Computed values

According to PBEsol+DMFT, MnCo₃Se₄ (P4̄3m) has a maximum dynamically screened moment of a d shell in the paramagnetic state of 3.678 μ_B and a largest equal-time local magnetic moment of any d shell of 3.848 μ_B. At the HISS level, neutral rhodium on the iridium site (Rh_Ir) in Mo₂IrRh₅ (Amm2) (32-atom cell) shows a N(E) within ~0.4 eV of E_F of 0.585 states/eV per atom. According to r2SCAN, zinc substituting for gallium (Zn_Ga) in Nb₄InGaB₂ (P6̄m2) (1 in 4) has a N(E) within ~0.4 eV of E_F of 0.313 states/eV per atom. According to PBEsol, molybdenum substituting for aluminum (Mo_Al) (next to 8 Al and 4 Ti) in HfGa2-type TiAl₂ (1 in 16) has a substitutional energy of 0.69 eV. According to HISS, a free-standing 2D crystal of Co₂TeO₃Cl₂ (P2₁/m) (1 layer) has a CBM depth below vacuum of 4.56 eV. At the vdW-DF2 level, a neutral Pt-on-Al antisite (site 2 of 3) in Sr2Pt3PdAl4 (P-4m2) (30-atom cell) shows a N(E) within ~0.4 eV of E_F of 0.455 states/eV per atom. According to r2SCAN, mercury substituting for gallium (Hg_Ga) in TlSe-type InGaSe₂ (1 in 8) has a substitutional energy of 1.84 eV. At the LAK level, LaMo2Si2C (P4/mmm) shows a calculated energy gap of 0.00 eV.